DFT results

When CsGaAlAsTe₂ (space group P222₁, No. 17) is calculated with HSE06+D3, the net magnetization is 0.00 μ_B/atom.
When an AlTi₃SiN₆(001) slab (space group P2₁/m, No. 11) is calculated with r²SCAN, the vacuum work function is 6.35 eV.
We ran r2SCAN+rVV10 on the (111) surface of BiPtO (space group P4/nmm) (remark: perhaps lowered by a distortion) and found that its surface energy γ is 0.59 J m-2.
When intermetallic La₄Au₂Bi (space group I4̄2d, No. 122) is calculated with r2SCAN+rVV10, the rigidity modulus is 13 GPa and the E-modulus is 36 GPa.
When potassium lanthanum telluride (KLa₂Te₃) (space group P6₃/mmc, No. 194) is calculated with PBEsol, the bulk modulus is 34 GPa.
We ran HSE06 with spin-orbit coupling where it matters, at 300 K on Mg₂₃ZnSb₄As₄N₈ (space group Amm2, No. 38) (carriers: holes) and found that its valence-band DOS effective mass m_d* from HSE06 is 0.51 m0.
When Bi₂Zn₁₃SnO₈F₂₄ (space group P2/m, No. 10) is calculated with r2SCAN+rVV10, the ρ_calc is 5.83 g/cm³, the E_hull (compound itself excluded from the hull) is 43 meV/atom and the cohesive energy E_c is 3.83 eV/atom.
Experiment gives TeO3 (R-3c) a formation enthalpy of -352 kJ/mol. We ran r2SCAN+rVV10 on TeO₃ (space group Im3̄, No. 204) and found that its heat of formation is -0.99 eV/atom.
When CdAs₂O₆ (space group P321, No. 150) is calculated with r2SCAN+rVV10, the heat of formation is -1.35 eV/atom.
We ran HSE06 on SrLa₂AlO₄N (space group I4/mcm, No. 140) and found that its net magnetization is 0.00 μ_B/atom.
When Ta₁₁Se₂S₃ (space group P2₁/m, No. 11) is calculated with r2SCAN+rVV10, the cell volume per atom is 17.3 Å³/atom.
We ran r²SCAN on Nb5MoSb2 (space group P42/nnm) and found that its net magnetization is 0.00 μ_B/atom.
When the (101) face of hafnium molybdenum nitride (HfMo₇N₁₂) (space group Cm, No. 8) is calculated with PBEsol, the surface energy γ is 2.01 J m-2.
When zinc beryllium oxide (ZnBeO₂) (space group Pna2₁, No. 33) is calculated with r2SCAN, without spin-orbit coupling, over all directions, the CBM effective mass is 0.40 m0.
We ran r²SCAN on sodium niobium sulfide (NaNbS₆) (space group Cmcm, No. 63) and found that its rigidity modulus is 11 GPa and its E-modulus is 29 GPa.
When strontium ruthenium silicide (SrRu₂Si₂) (space group I4/mmm, No. 139) is calculated with r2SCAN, from the Fermi surface, the directionally averaged Drude plasma energy is 2.96 eV.
We ran r2SCAN+rVV10 on Hg₄TeSeS₂ (space group I4̄2m, No. 121) and found that its elongation ratio of the Wulff shape is 1, its particle flatness (Wulff model) is 1.24, its area fraction of the dominant facet family in the Wulff shape is 41 %, its weighted surface energy of the Wulff shape is 0.29 J m-2, its energy of formation of a 5 nm nanocrystal is -0.113 eV/atom and its particle sphericity from the Wulff construction is 0.94.
We ran r2SCAN+rVV10 on intermetallic CsLa₂Ti₆Bi₁₀ (space group Fmmm, No. 69) and found that its heat of formation is -0.56 eV/atom.
When GaTaW₈Se₃S₁₅ (space group P3̄m1, No. 164) is calculated with r2SCAN+rVV10, the heat of formation is -0.84 eV/atom.
We ran r²SCAN on Be₂₄C₉N₄ (space group P3̄m1, No. 164) and found that its heat of formation is -0.46 eV/atom.
We ran r²SCAN on the (10-11) surface of PaGa3 (space group P63/mmc) and found that its vacuum work function is 4.07 eV.
We ran r²SCAN on Zr4TaMoC2N2 (space group Pmma) and found that its cell volume per atom is 13.6 Å³/atom.
When Mo3NiSi4 (space group R3) is calculated with r²SCAN, the heat of formation is -0.32 eV/atom.
When K₈HC₁₅O(OH)₇ (space group P1̄, No. 2) is calculated with r2SCAN+rVV10, the cell volume per atom is 12.2 Å³/atom.
When BeAl₄SbAs₃Te (space group Cm, No. 8) is calculated with r²SCAN, the bulk modulus is 66 GPa.
When titanium oxide (Ti₈O₁₅) (space group C2/m, No. 12) is calculated with r²SCAN, the max. atomic moment is 0.26 μ_B, the magnetization is 0.00 T and the E(lowest non-FM order) − E(FM) is -21 meV per magnetic atom.
We ran r²SCAN on the (101̄1) face of hafnium tungsten carbide (HfWC₂) (space group P6₃/mmc, No. 194) and found that its surface energy γ is 3.00 J m-2.
We ran r²SCAN on Ta₁₆Os₁₆Ir₁₆Zn₁₅Al (space group I4̄3m, No. 217) and found that its heat of formation is -0.47 eV/atom.
When a Nb₅Ge₃B(031) slab (space group Pnma, No. 62) is calculated with r²SCAN, the vacuum work function is 4.38 eV.
When Se₁₆O₃₁ (space group P1, No. 1) (gap: HSE06, wavelength: 589, thickness: 500) is calculated with r2SCAN+rVV10 with independent particles and HSE06's gap, the absorption coefficient at 589 nm is 8.39 per μm, the maximum theoretical power conversion efficiency (PCE) of a solar absorber layer 500 nm thick is 23.7 % and the high-frequency dielectric constant ε_∞ in the independent-particle approximation is 4.55.
We ran the study of adsorption in HSE06 (starting from r2SCAN's structures) on the (001) face of manganese chromium oxide (MnCr₃O₆) (space group P2₁, No. 4) and found that its energy of hydrogen adsorption with the Heyd–Scuseria–Ernzerhof (HSE06) functional is -0.34 eV.
When the (10-14) surface of ScInTe2 (space group R-3m) is calculated with r²SCAN, the surface energy γ is 0.27 J m-2.